First-principles data

Task: estimate the DFT-PBEsol result for the band of the C-C stretch of CH bonded to two C and Ru (the higher in wavenumber of 2 such; 2 modes per cell) at the reacting site before the step O-H* + O-Ru(C5H5)* → (O)2Ru* + CpH (earlier: RuCp2 binds at O-H and loses Cp as CpH) on a-SiO$_2$ with 4.1 surface OH sites per nm² (1.5 nm² per periodic cell) (remark: one small patch, and a learned potential made the glass).
Answer: average length of the bonds undergoing the stretching vibration 1.439 angstrom

Q: What does LAK on r2SCAN geometries give for α-Ga2O3 (R-3c) with Si on 6.25% of the Ga sites (2.6×10²¹ cm⁻³) (periodic array of neutral dopants, at the undoped r2SCAN lattice, no spin-orbit coupling) (remark: the same calculation in HSE06 missed its lab check)?
A: The Fermi level relative to the valence band maximum is 5.452 eV, the conduction-electron optical mass m$_{opt}$ is 0.547 m₀ and the Drude plasma frequency is 2.56 eV.

Task: estimate the PBEsol on HSE06 geometries result for the F-vacancy pair (F$_{\mathrm{O}}$–v$_{\mathrm{O}}$) in hexagonal lanthanum oxide (No. 164) (charge -1, spin 1, on the O site with 6 La at a mean 2.73 Å and the O site with 4 La at a mean 2.39 Å, about Cs symmetry, nucleus: La with 7 O at 2.32 to 2.75 Å, 6.62 Å from the atom with the most spin, mean of 2 alike).
Answer: spin density integrated over the atom's Voronoi cell 0.007 electrons

Task: estimate the DFT-r2SCAN result for interstitial Ge diffusion in cubic aluminum arsenide (path: the lowest for long-range travel, charge +2) (remark: not checked against measurements).
Answer: activation barrier for hopping 1.60 eV, migration volume ΔV$_m$ = ∂E$_m$/∂P 7.4 Å^3, slope of migration energy vs. tensile biaxial strain in the (001) plane -37 meV/%, min. dE_m/dε over orientations (uniaxial stress ∥ [110], tensile ε > 0) -53 meV/% and maximum strain derivative of the migration barrier over orientations, uniaxial stress along [110] (tensile strain positive) 17 meV/%

Q: What does LC-ωPBE-D3(BJ)/SMD//B3LYP-D4 give for H$_3$O⁺-mediated Si–C bond hydrolysis in Si(OH)$_3$–CH$_3$ (low-k SiCOH cluster model) in aqueous solution (reactants plus 2 explicit H2O, etchant conc. 1 M, dissociative mechanism) (remark: this method missed its lab check; probably too high, as the hydronium must stay beside the bond)?
A: The ΔG of the reactant complex vs. separated reactants (25 °C) is 26.2 kJ mol⁻¹, the Gibbs energy of the first transition state relative to the separated reactants (Si-C breaks and H transfer, 25 °C) is 165.7 kJ/mol, the Gibbs energy of the first intermediate relative to the separated reactants (with the bond broken and nothing in its place, 25 °C) is 133.8 kJ/mol, the ΔG(INT2) vs. separated reactants (bond broken, site left vacant, 25 °C) is 144.8 kJ mol⁻¹, the Gibbs free energy at 25 °C of the 3rd activated complex (Si-O bond making plus 2 hydrogen transfers) minus that of the isolated reactants is 156.3 kJ mol⁻¹ and the Gibbs energy ΔG of the post-reactive complex relative to the reactants at infinite separation (25 °C) is -50.2 kJ mol⁻¹.

Task: estimate the RPBE//r2SCAN+rVV10 result for the reaction SiH3(g) + H* → SiH4(g) (abstraction by a radical) at a surface C atom on H-covered diamond (110) surface (in-plane supercell area 1.07 nm²) (remark: r2SCAN+rVV10 missed its lab check on barriers).
Answer: forward reaction barrier from the adsorbed state 0.55 eV, E$_{TS}$ − E(separated reactants) 0.66 eV, E$_a$,rev (from adsorbed products) 0.41 eV and effective energy barrier including the desorption step (largest climb from any state to any later state) 0.66 eV

Task: estimate the ωB97M-V/SMD//B3LYP-D4 result for the aqueous reaction H3PO4 + GeH(OH)(SiH3)2 → H2O + P(O)(OH)2(OGeH(SiH3)2) (undissociated molecules at 1 mol/L in pure water, no explicit solvent) (remark: checked against only a few measurements).
Answer: Gibbs free energy of reaction at 25 °C -16.0 kJ mol⁻¹ and electronic reaction energy ΔE -36.4 kJ mol⁻¹

Task: estimate the transition-state theory with Eckart tunneling on PBE0-D3(BJ)//ωB97X-D3(BJ) result for the gas-phase reaction HfCpCl3 + Si(NH2)(OSiH3)3 → Hf(NHSi(OSiH3)3)CpCl2 + HCl (second reactant: a molecular model of an amino group on oxide; surface modeled: silicon oxynitride) (remark: not checked against measurements; another of the model's groups binds in the highest saddle, which may lie too low).
Answer: log10 of the bimolecular rate constant in cm³/(molecule·s) at 100 °C (high-pressure limit) -23.8, log10 of the bimolecular rate constant in cm³/(molecule·s) at 200 °C (high-pressure limit) -22.8, log10 of the bimolecular rate constant in cm³/(molecule·s) at 300 °C (high-pressure limit) -22.1 and log10 of the bimolecular rate constant in cm³/(molecule·s) at 400 °C (high-pressure limit) -21.5